Simulation summary

amorphous In-Ga-Zn oxide (In:Ga:Zn = 3:1:2), O atom (neighbours Zn at 1.93 Å (which has 3 O), In at 2.03 Å (5 O), In at 2.06 Å (5 O); 2.8 Å from the defect) at interstitial H (charge -1; as H on metal; nearest metals Zn at 1.6 Å, Zn at 1.7 Å, Ga at 3.1 Å, In at 3.3 Å and In at 3.3 Å)
functional: HSE06 ΔSCF on r2SCAN geometries
remark: not checked against measurements; a learned potential made the glass; usually not the lowest form at this charge; without the cell's charged background, about 0.2 eV higher per unit of positive charge
core-level O 1s binding-energy shift (relative to its element's mean in the defect-free film): -0.42 eV

amorphous HfO2 and amorphous SiO2 between TiN(001) electrodes with 1.7 more O per nm², O atom (bonded to 2 Hf at 2.09 to 2.31 Å, 1 Ti at 2.19 Å and 1 La at 2.34 Å; bonded to the added La; 2.1 Å into the amorphous HfO2 from the electrode's outer plane) at La on Hf's site (2.9 Å into the amorphous HfO2 from the electrode's outer plane) in a stack
functional: r2SCAN ΔSCF
remark: atoms' shifts narrowly missed their lab check; one small model of the interface; includes a wider rearrangement of the stack
core-level O 1s binding-energy shift (relative to the same atom without the defect): -0.45 eV